DFT results

With revPBE+D3(BJ), we obtain for tetragonal Hg5Se4Te (I-4m2) a volume of 30.4 Å³ per atom.